Calculated properties

## ScZr3Si4 (#44)
DFT (PBE) results
longest distance from Sc to its first shell of neighbours: 2.946 Å